First-principles data

monoclinic Ca<sub>2</sub>CoZrO<sub>6</sub> (space group P2<sub>1</sub>/c, #14); r2SCAN+U (remark: without LO-TO splitting); highest optical phonon frequency at Γ: 765 cm⁻¹
orthorhombic VRe<sub>2</sub>O<sub>9</sub> (space group Cmc2<sub>1</sub>, #36); r2SCAN+U+rVV10 and HSE06; largest longitudinal piezoelectric stress constant: 0.13 C m⁻²; effective d<sub>33</sub> along the optimum direction: 4.1 pC/N; maximum shear piezoelectric response d<sub>shear</sub>: 7.4 pC/N; absolute value of the hydrostatic piezoelectric charge coefficient: 1.5 pC/N; maximum longitudinal piezoelectric voltage coefficient g<sub>33</sub>*: 84.6 mV m/N; (k_t²)_max: 0.6 %
tetragonal Cd<sub>4</sub>BeSe<sub>5</sub> (space group I-4, #82); r2SCAN+rVV10; average vibrational frequency of the cadmium atoms: 101 cm⁻¹; average vibrational frequency of the beryllium atoms: 433 cm⁻¹; average vibrational frequency of the selenium atoms: 153 cm⁻¹
trigonal Rb<sub>6</sub>O<sub>2</sub>Se (space group P31m, #157); r2SCAN+rVV10; specific isochoric heat capacity c<sub>v</sub> at T = 298 K: 0.347 J/(g K)
monoclinic SrCoP<sub>2</sub>O<sub>7</sub> (space group P2<sub>1</sub>/c, #14), at 600 K; r2SCAN+U; frequency ω at which the normalized cumulative κ<sub>L</sub> reaches 50%: 57 cm⁻¹; frequency ω at which the normalized cumulative κ<sub>L</sub> reaches 90%: 160 cm⁻¹
orthorhombic PbSe (lead selenide) (space group Cmcm, #63); r2SCAN+rVV10 and r2SCAN; position of the strongest infrared absorption band: 19 cm⁻¹; intensity of the strongest IR band: 445 km/mol; total integrated IR intensity: 987 km/mol; ω<sub>LO</sub>,max: 171 cm⁻¹; vs experiment: PbSe (NaCl type, Fm-3m): zone-centre LO phonon = 133 cm⁻¹ (300 K)
orthorhombic HgCd<sub>2</sub>O<sub>3</sub> (space group Imm2, #44), conduction electrons; r2SCAN + SOC (remark: The undoped crystal's own electrons and holes change the coefficient by 10 μV/K or more up to 10¹⁹ per cm³ at 300 K, up to 10¹⁹ at 600 K and up to 10²⁰ at 900 K, and the second set's often at heavier doping and lower temperature too. Those values hang on the gap, and on giving electrons and holes the same relaxation time. r2SCAN usually makes a gap too narrow. HSE06 gives these bands a gap of 0.29 eV); Seebeck coefficient S at T = 300 K and doping concentration 1e+18 cm⁻³: -97 μV K⁻¹; Seebeck coefficient S at T = 300 K and doping concentration 1e+19 cm⁻³: -122 μV K⁻¹; Seebeck coefficient S at T = 300 K and doping concentration 1e+20 cm⁻³: -44 μV K⁻¹
monoclinic CoP<sub>2</sub> (cobalt diphosphide) (space group P2<sub>1</sub>/c, #14); r²SCAN; maximum phonon frequency: 503 cm⁻¹; mean vibrational frequency: 327 cm⁻¹; equivalent Debye temperature for the first phonon frequency moment: 628 K; largest frequency gap in the phonon band structure: 0 cm⁻¹; zero-point vibrational energy: 60.9 meV atom⁻¹; specific isochoric heat capacity c<sub>v</sub> at T = 298 K: 0.500 J/(g K)
rhombohedral Sc<sub>2</sub>GaN (space group R-3m, #166); r²SCAN; superconducting gap parameter Δ: 0.17 meV; relative spread of SC gap values: 130 %; London penetration depth λ<sub>L</sub>: 53 nm; coherence length: 410 nm; renormalized Sommerfeld coefficient γ<sub>0</sub>(1 + λ<sub>ep</sub>): 7.0 mJ/(K² mol of formula units); density of states at the Fermi level for both spins: 0.49 per eV per atom
orthorhombic SrAg<sub>2</sub>SnS<sub>4</sub> (space group I222, #23), hole transport; r2SCAN + SOC (remark: The undoped crystal's own electrons and holes change the coefficient by 10 μV/K or more up to 10¹⁸ per cm³ at 600 K and up to 10¹⁹ at 900 K, and the second set's often at heavier doping and lower temperature too. Those values hang on the gap, and on giving electrons and holes the same relaxation time. r2SCAN usually makes a gap too narrow. HSE06 gives these bands a gap of 1.11 eV); Seebeck coefficient S at T = 300 K and doping concentration 1e+18 cm⁻³: 402 μV K⁻¹; Seebeck coefficient S at T = 300 K and doping concentration 1e+19 cm⁻³: 212 μV K⁻¹; Seebeck coefficient S at T = 300 K and doping concentration 1e+20 cm⁻³: 69 μV K⁻¹
Ba2CuAu (space group Pmc21); PBEsol + SOC; room-temperature resistivity: 72 μΩ-cm
monoclinic Sr<sub>3</sub>Ga<sub>2</sub>As<sub>4</sub> (space group C2/c, #15), conduction electrons; r2SCAN + SOC (remark: The undoped crystal's own electrons and holes change the coefficient by 10 μV/K or more up to 10¹⁸ per cm³ at 900 K, and the second set's often at heavier doping and lower temperature too. Those values hang on the gap, and on giving electrons and holes the same relaxation time. r2SCAN usually makes a gap too narrow. HSE06 gives these bands a gap of 1.31 eV); (S²σ/τ)_max at T = 300 K subject to abs(S) ≥ 100 μV/K: 6.4 ×10¹⁰ W/(m K² s)